Calculated properties

compound, space group, case, theory, remark, result
diamond-cubic Ge, Fd-3m, "Ga on Ge's site next to In on Ge's site, net spin 1 μB at charge -1 and 0 μB at charge -2", DD-r2SCAN, the pair isn't bound at some charges; from an extrapolated curve; such values missed their lab check, "energy released on relaxing charge state -1 from the equilibrium geometry of charge state -2 to its own 0.12 eV; Huang–Rhys factor in charge state -1, starting from the geometry of charge state -2 7.9"
alpha-quartz SiO2, -, "pair made of Zr incorporated on the Si sublattice and S incorporated on the O sublattice (ZrSi–SO), M_tot = 1 μ_B at q = +3, M_tot = 0 μ_B at q = +2, metastable state at q = +2", HISS, it has rearranged away from the named sites; an unsure charge correction; such values missed their lab check, energy released on relaxing charge state +3 from the equilibrium geometry of charge state +2 to its own 2.01 eV; energy released on relaxing charge state +2 from the equilibrium geometry of charge state +3 to its own 1.52 eV
α-Al2O3, R-3c, "Ta on Al's site, net spin 3 μB at charge -1 and 2 μB at charge -2", r2SCAN, such values missed their lab check, energy released on relaxing charge state -1 from the equilibrium geometry of charge state -2 to its own 2.36 eV
AlN, -, "Pt incorporated on the Al sublattice (PtAl), μ_tot(q = +2) = 1 μB, μ_tot(q = +1) = 2 μB", DD-r2SCAN, such values missed their lab check, "energy released on relaxing charge state +2 from the equilibrium geometry of charge state +1 to its own 0.64 eV; Huang–Rhys factor in charge state +2, starting from the geometry of charge state +1 12; effective phonon frequency ħΩ for charge state +2 in the +2/+1 configuration coordinate diagram 44 meV; energy released on relaxing charge state +1 from the equilibrium geometry of charge state +2 to its own 0.70 eV; Huang–Rhys factor in charge state +1, starting from the geometry of charge state +2 13; effective phonon frequency ħΩ for charge state +1 in the +2/+1 configuration coordinate diagram 46 meV"